Simulation summary

At the r²SCAN+rVV10 on r²SCAN geometries level, the recoil ejection of HfCl from the surface of hydroxylated monoclinic HfO2(-111) surface carrying 2.3 terminal and 2.3 bridging OH per nm², modified by 0.8 added HCl per nm² (HfCl launched as a whole along the outward normal, its Hf having 6 bonds to surface O and lying 2.41 Å below the outermost atom, 1.31 nm² surface cell, T = 0 K) (remark: not checked against measurements) shows an unrelaxed removal energy of neutral HfCl (all atoms fixed) of 21.89 eV. At the r²SCAN+rVV10 on r²SCAN geometries level, the recoil ejection of Br from the surface of initially bare Si(100), with buckled dimers (p(2×2)), then modified (added Br: 3.4 per nm²) (kick along the outward normal to the Br atom, which has 1 Br-Si bond to the surface and is outermost, 1.18 nm² cell at 0 K) (remark: the same calculation in r2SCAN missed its lab check on differences between elements' cohesive energies) shows a frozen-geometry removal energy E_rem of neutral Br of 3.75 eV.